Computed values

Calculations on the (100) surface of Sr2Pd2Bi3 in C2/m (15.9 Å film) with WC (remark: doubtful: it includes the strain energy of another functional's geometry) yield a γ_surf of 0.56 J/m².
Calculations on Mn8Co in I4/mmm with DFT (PBEsol) (remark: not the ground state; doubtful) yield a formation energy per atom of 0.00 eV per atom.
With PBEsol+DMFT, we obtain for V4Co3Ru in Im-3m a calculated band gap of 0.00 eV.
Calculations on Zr2CoGa3 in P63/mmc with MACE-MPA-0 (machine-learned potential) yield a formation energy per atom of -0.55 eV per atom.
Calculations on a thin film exposing the (100) face of Cu8Al (approximately 8 Å thick, {110} in cubic notation, with nickel replacing the outermost copper) with DFT (r2SCAN) yield a calculated band gap of 0.00 eV.
With sX-LDA, we obtain for a neutral Pb interstitial in PbPoMnO6 in P312 (calculated in a cell of 27 atoms) (remark: doubtful) a calculated width of the largest electronic gap close to EF of 0.204 eV.
Calculations on Ni2Cu3Al2In3 in Cm with DFT (PBEsol) yield a V/N of 15.1 Å3/atom.
With hybrid DFT (HSE06), we obtain for a neutral Ti-on-Co antisite in Ti2CoAl2 in I4mm (25-atom cell, from the pure elements) (remark: doubtful: it includes the strain energy of another functional's geometry) a formation energy of 1.74 eV.
Calculations on Pb substituting for Mo in scheelite-type BaMoO4 in I41/a (1 in 4) with DFT (r2SCAN) yield a c of 12.69 Å, an average distance from the impurity site to the 4 nearest atoms of 2.101 Å and a change in average atomic volume of 3.304 %.
Calculations on a (10-10)-oriented La2Zn6Ge3 surface in P-62m (t_film = 6.6 Å) with hybrid DFT (HSE06) yield an electron work function of 3.25 eV.
Calculations on a (11-20)-oriented LaTlSeTe surface in R3m (t_film = 11.2 Å) with DFT (PBEsol) yield an ionization energy of 4.11 eV.
Calculations on La3Te2S in P-3m1 with SevenNet-0 (machine-learned potential) yield a bulk modulus B0 of 59 GPa.
Calculations on a neutral missing Na atom (next to 2 Cl and 4 H) in Na5HCl4 in I4/mmm (calculated in a cell of 30 atoms) with PBE0 (remark: doubtful) yield a calculated width of the largest electronic gap close to EF of 3.485 eV.
Calculations on In4GaAs4Sb in Imm2 with DFT (PBEsol) (remark: without LO-TO splitting) yield an ω_max(Γ) of 233 1/cm.
With DFT (PBEsol), we obtain for HfZr4Zn5 in P4/mmm a lowest optical-branch frequency at the BZ center (negative for an imaginary mode) of 58.50 1/cm.
With DFT (r2SCAN), we obtain for Y7LuAsP3Te4 in Cm (dopants on nearby sites) an average DOS within approximately ±0.4 eV of the Fermi level of 0.344 states/eV per atom.